Simulation summary

1. AgTl5 (I4/mcm): DFT (PBEsol) (remark: without LO-TO splitting) top zone-centre optical mode 100 cm⁻¹